DFT results

trigonal Cd₃S₂Te (space group #156), Cd_{Te}⁰ defect, 24 atoms/cell
functional: mBEEF
remark: doubtful
total spin moment m_s of the cell: 0.222 μB
maximum site-projected spin moment: 0.017 μB

Sr2MgMoO6 (space group P-1), H substituting for O (site 1 of 3), 1 in 24
functional: GGA-PBEsol
remark: doubtful
total spin moment m_s of the cell: 0.315 μB
maximum site-projected spin moment: 0.059 μB

rhombohedral BaPbF₆ (space group #166), O_{F} defect, 8.33% O substitution
functional: GGA-PBEsol
total spin moment m_s of the cell: 1 μB
maximum site-projected spin moment: 0.863 μB

demicheleite-(Cl) (BiSCl) (space group #62), Mg_{Bi} defect, 25% Mg substitution
functional: r²SCAN+D3(BJ)+SOC
total spin moment m_s of the cell: 0.999 μB
maximum site-projected spin moment: 0.402 μB
largest magnitude of the atomic orbital moment μ_L: 0.014 μB

trigonal CsTlZn₂Sb₂ (space group #164), Va_{Zn}⁰ defect, 24 atoms/cell
functional: GGA-PBEsol
remark: doubtful: the moment doesn't fit the electron count, so bands are partly filled on this k-mesh
total spin moment m_s of the cell: 0.967 μB
maximum site-projected spin moment: 0.086 μB

Bi2Ge3O9 (space group P63/m), Mg substituting for Bi, 1 in 4
functional: HSE
remark: doubtful
total spin moment m_s of the cell: 1 μB

Al2B4N5As (space group R3), Zn substituting for Al (site 2 of 2), 1 in 8
functional: r²SCAN
total spin moment m_s of the cell: 1 μB
maximum site-projected spin moment: 0.138 μB

monoclinic ordered Hg₀.₁₂₅Zn₀.₈₇₅Se (space group #6), P_{Se} defect (site 3 of 8), 1 out of 16
functional: r²SCAN
remark: doubtful
total spin moment m_s of the cell: 0.429 μB
maximum site-projected spin moment: 0.095 μB

monoclinic CsGaSe₂ (space group #5), Va_{Ga}⁰ defect (site 2 of 2), 32 atoms/cell
functional: r²SCAN
total spin moment m_s of the cell: 1 μB
maximum site-projected spin moment: 0.169 μB

CaO, Au_{Ca} defect, 1 out of 16
functional: mBJ
total spin moment m_s of the cell: 1 μB
maximum site-projected spin moment: 0.417 μB

ScZr2Al (space group P4/mmm), Mn substituting for Zr, 1 in 16
functional: r²SCAN
remark: doubtful
total spin moment m_s of the cell: 2.342 μB

orthorhombic NbVO₅ (space group #31), Mo_{Nb} defect, 12.5% Mo substitution
functional: r²SCAN
total spin moment m_s of the cell: 1 μB

orthorhombic ordered Hg₀.₂₅Zn₀.₇₅S (space group #31), Bi_{S} defect (site 2 of 3), 1 out of 16
functional: PBEsol+U
total spin moment m_s of the cell: 0.997 μB
maximum site-projected spin moment: 0.364 μB

trigonal Sc₃In₃Al₂N₈ (space group #156), Co_{Al} defect (site 2 of 2), 1 out of 4
functional: r²SCAN+rVV10
total spin moment m_s of the cell: 4 μB
maximum site-projected spin moment: 2.689 μB

stannite Cu2CdSnS4 (space group I-42m), Er substituting for Sn, 1 in 4
functional: HSE
remark: doubtful
total spin moment m_s of the cell: 2.75 μB
maximum site-projected spin moment: 2.976 μB

BaBiO3 (space group R3), Se substituting for Bi (site 2 of 2), 1 in 8
functional: WC
total spin moment m_s of the cell: 1 μB
maximum site-projected spin moment: 0.143 μB